First-principles data

Q: What does PET-OMat-S (machine-learned potential) give for ZrCrSi4C6 (#25) (-3% strain along [001], no Poisson relaxation)?
A: The E_strained − E_unstrained is 9.809 meV/atom and the uniaxial stress (+ tensile, − compressive) is -9.332 GPa.

Task: estimate the DFT (PBEsol) result for MgAg2SnSe4 (#121) (+1.5% equibiaxial strain in (110)).
Answer: E_strained − E_unstrained 2.484 meV/atom and ⟨σ_∥⟩ (tension positive) 1.058 GPa

Q: What does PBEsol+D3 give for MgGa2SSe3 (#1) (+2% strain along [001], no Poisson relaxation)?
A: The E_strained − E_unstrained is 2.360 meV/atom and the uniaxial stress (+ tensile, − compressive) is 1.557 GPa.

Q: What does r2SCAN meta-GGA give for Nb5V2 (#139) (-3.6% equibiaxial strain in (001), other strain components zero)?
A: The E_strained − E_unstrained is 59.57 meV/atom and the ⟨σ_∥⟩ (tension positive) is -16.77 GPa.